Computed values

According to r²SCAN molecular dynamics, a recoiling Al atom in AlF3 (α-AlF3 structure, bonded to 6 F, 176-atom cell at 0 K, kicked along [-0.73 1 -0.27 0.68], 43° from pointing at a bonded neighbour, on a line that passes 0.8 Å from the F atom 3.6 Å ahead) has a maximum kinetic energy of any atom other than the PKA at a recoil energy of 11.9 eV of 1.7 eV, a maximum kinetic energy of any atom other than the PKA at a recoil energy of 14.3 eV of 2.0 eV, a maximum kinetic energy of any atom other than the PKA at a recoil energy of 17.2 eV of 2.3 eV, a maximum kinetic energy of any atom other than the PKA at a recoil energy of 20.6 eV of 2.6 eV, a maximum kinetic energy of any atom other than the PKA at a recoil energy of 24.8 eV of 2.9 eV and a maximum kinetic energy of any atom other than the PKA at a recoil energy of 27.1 eV of 3.0 eV. According to r²SCAN molecular dynamics, the Sb primary knock-on atom (PKA) in GaSb (No. 216) (bonded to 4 Ga, 144-atom cell at 0 K, kicked about 3° off [100], 52° from pointing at a bonded neighbour, on a line that passes 2.0 Å from the Ga atom 4.7 Å ahead) has a maximum kinetic energy of any atom other than the PKA at a recoil energy of 6.91 eV of 0.8 eV, a maximum kinetic energy of any atom other than the PKA at a recoil energy of 8.29 eV of 1.2 eV, a maximum kinetic energy of any atom other than the PKA at a recoil energy of 9.95 eV of 1.5 eV, a maximum kinetic energy of any atom other than the PKA at a recoil energy of 11.9 eV of 2.7 eV, a maximum kinetic energy of any atom other than the PKA at a recoil energy of 13.1 eV of 2.3 eV and a maximum kinetic energy of any atom other than the PKA at a recoil energy of 14.3 eV of 1.2 eV. At the r²SCAN molecular dynamics level, the Hf primary knock-on atom (PKA) in HfO₂ (monoclinic baddeleyite structure, axes a < b < c, β = 99°, bonded to 7 O, 192-atom cell at 0 K, kicked about 3° off [-100], 46° from pointing at a bonded neighbour, on a line that passes 0.9 Å from the O atom 3.4 Å ahead) shows a maximum kinetic energy of any atom other than the PKA at a recoil energy of 35.7 eV of 5.0 eV, a maximum kinetic energy of any atom other than the PKA at a recoil energy of 42.8 eV of 6.1 eV, a maximum kinetic energy of any atom other than the PKA at a recoil energy of 46.9 eV of 7.0 eV and a maximum kinetic energy of any atom other than the PKA at a recoil energy of 51.4 eV of 8.9 eV. According to r²SCAN molecular dynamics, the Ga primary knock-on atom (PKA) in GaP (No. 216) (bonded to 4 P, 144-atom cell at 0 K, kicked along [0.27 -0.77 1], 48° from pointing at a bonded neighbour, on a line that passes 0.9 Å from the Ga atom 3.8 Å ahead) has a maximum kinetic energy of any atom other than the PKA at a recoil energy of 6.91 eV of 1.4 eV, a maximum kinetic energy of any atom other than the PKA at a recoil energy of 8.29 eV of 1.7 eV, a maximum kinetic energy of any atom other than the PKA at a recoil energy of 9.95 eV of 2.2 eV, a maximum kinetic energy of any atom other than the PKA at a recoil energy of 11.9 eV of 2.7 eV, a maximum kinetic energy of any atom other than the PKA at a recoil energy of 13.1 eV of 1.1 eV and a maximum kinetic energy of any atom other than the PKA at a recoil energy of 14.3 eV of 1.2 eV. According to r²SCAN molecular dynamics, a recoiling B atom in BN (F-43m) (bonded to 4 N, 184-atom cell at 0 K, kicked along [-1 0.15 0.55], 46° from pointing at a bonded neighbour, on a line that passes 0.7 Å from the N atom 2.9 Å ahead) has a maximum kinetic energy of any atom other than the PKA at a recoil energy of 35.7 eV of 8.8 eV, a maximum kinetic energy of any atom other than the PKA at a recoil energy of 42.8 eV of 13.8 eV, a maximum kinetic energy of any atom other than the PKA at a recoil energy of 51.4 eV of 20.2 eV, a maximum kinetic energy of any atom other than the PKA at a recoil energy of 61.6 eV of 27.8 eV, a maximum kinetic energy of any atom other than the PKA at a recoil energy of 74 eV of 36.2 eV and a maximum kinetic energy of any atom other than the PKA at a recoil energy of 88.7 eV of 44.3 eV. At the r²SCAN molecular dynamics level, the As primary knock-on atom (PKA) in ordered In₀.₅Ga₀.₅As (CuAu-ordered zinc blende structure, bonded to 2 Ga and 2 In, 144-atom cell at 0 K, kicked along [1 -0.15 -0.7], 42° from pointing at a bonded neighbour, on a line that passes 1.1 Å from the As atom 4.2 Å ahead) shows a maximum kinetic energy of any atom other than the PKA at a recoil energy of 17.2 eV of 2.0 eV. At the r²SCAN molecular dynamics level, the S primary knock-on atom (PKA) in S₂W (2H polytype, bonded to 3 W, 150-atom cell at 0 K, at r2SCAN+rVV10's lattice, kicked along [-0.18 -0.82 1 0.12], 50° from pointing at a bonded neighbour, on a line that passes 0.8 Å from the W atom 3.9 Å ahead) shows a maximum kinetic energy of any atom other than the PKA at a recoil energy of 6.91 eV of 0.8 eV, a maximum kinetic energy of any atom other than the PKA at a recoil energy of 9.95 eV of 1.2 eV, a maximum kinetic energy of any atom other than the PKA at a recoil energy of 10.9 eV of 1.2 eV and a maximum kinetic energy of any atom other than the PKA at a recoil energy of 11.9 eV of 1.0 eV. According to r²SCAN molecular dynamics, a recoiling C atom in SiC (F-43m) (bonded to 4 Si, 184-atom cell at 0 K, kicked along [-0.2 -1 -0.57], 29° from pointing at a bonded neighbour, on a line that passes 0.9 Å from the Si atom 1.6 Å ahead) has a maximum kinetic energy of any atom other than the PKA at a recoil energy of 35.7 eV of 8.3 eV, a maximum kinetic energy of any atom other than the PKA at a recoil energy of 42.8 eV of 13.8 eV, a maximum kinetic energy of any atom other than the PKA at a recoil energy of 51.4 eV of 20.7 eV, a maximum kinetic energy of any atom other than the PKA at a recoil energy of 61.6 eV of 28.6 eV, a maximum kinetic energy of any atom other than the PKA at a recoil energy of 74 eV of 35.2 eV and a maximum kinetic energy of any atom other than the PKA at a recoil energy of 81 eV of 37.1 eV.